tetragonal MoPt₃ in I4/mmm by rMS-RPBEl -> N(E) within ~0.4 eV of EF 0.776 states/eV per atom
tetragonal Nb₄CrN₅ in I4/m, (100) facet, 6.9 Å film by HSE06 -> N(E) within ~0.2 eV of EF 0.253 states/eV per atom, spin polarisation of the electronic states near the Fermi level -28.36 %
GaAlCl4 in P21/c by r²SCAN+rVV10 -> unit cell dimension a 7.113 Å, lattice parameter b 9.399 Å, lattice parameter c 11.77 Å, lattice angle β of the conventional cell 127.1 °
tetragonal Mg₃IrAu₂ in P4/mmm, (110) facet, 11.0 Å film by HSE06 -> work function φ 4.22 eV
CuO2Br in R-3m, (11-20) surface, 9.4 Å film by r2SCAN (remark: doubtful: it includes the strain energy of another functional's geometry) -> specific surface energy 0.58 J m-2
3R delafossite YCuO₂, (10-10) facet, 5.1 Å film by PBEsol -> work function φ 4.04 eV
rhombohedral Hf₂V₃Rh in R-3m, neutral Hf_V, 24-atom cell, from the pure elements by HSE06 (remark: doubtful: it includes the strain energy of another functional's geometry) -> E_form 0.91 eV
orthorhombic Zr₂Ti₃N₅ in Immm, neutral Bᵢ, 50-atom cell, from the pure elements by optPBE-vdW (remark: doubtful: it includes the strain energy of another functional's geometry) -> E_form 4.14 eV
triclinic Mo₄S₂Se₃Te₃ in P1, Br_Te (site 3 of 3), 1 in 6 by PET-OMat-S+D3(BJ) (machine-learned potential) -> substitutional energy -0.05 eV
orthorhombic La₃Pt₂NiZnSn₂ in Amm2 by r2SCAN -> average volume per atom 22.6 Å³/atom
monoclinic Sn₂Si₅C in Cm, (010) facet, 5.8 Å film by PBEsol -> specific surface energy 1.09 J m-2
ZnPo in F-43m, neutral Po vacancy, 32-atom cell by PBEsol -> calculated widest band gap in the vicinity of the Fermi level 0.235 eV, calculated energy gap between occupied and unoccupied states 0.235 eV
monoclinic Y₂TaNbN₄O₂ in Pm by HSE06 -> average distance from Nb to its 5 nearest neighbors 1.997 Å, average distance from Ta to its 5 nearest neighbors 1.996 Å
Ag2ZnSnS4 in Pmc21 by PET-OMat-S (machine-learned potential) -> average volume per atom 23.7 Å³/atom
tetragonal Co₂CuAl₃ in P4/mmm, Mn_Cu, 1 in 4 by r²SCAN+SOC -> N(E) within ~0.4 eV of EF 0.424 states/eV per atom
tetragonal MgTi₂Rh₃ in P4/mmm by HISS -> N(E) within ~0.4 eV of EF 0.443 states/eV per atom